DFT results

Compound & Case & Method & Remark & C 1s BE (vs. E$_{vac}$ of the adsorbate-free surface, one-point calibration to experiment) [eV] \\
\hline
F-covered α-cristobalite SiO$_{2}$(101) (F coverage = 4.9 nm⁻²) & C atom (bonded to 3 H and C; one of 2 alike) of intact adsorbed AlMe2(OiPr), areal coverage of 0.61 per square nanometer & r²SCAN ΔSCF on r²SCAN+rVV10 geometries & its lab check passed, but had no case like this & 291.18 \\
HfO$_{2}$(-111) (monoclinic, hydroxylated, 2.3 terminal OH nm⁻² + 2.3 bridging OH nm⁻²) & C atom (bonded to 2 H and O, and to O of the surface) of intact adsorbed HCHO, areal coverage of 0.76 per square nanometer & r²SCAN ΔSCF on r²SCAN+rVV10 geometries & its lab check passed, but had no case like this; a bond of the surface opens & 292.43 \\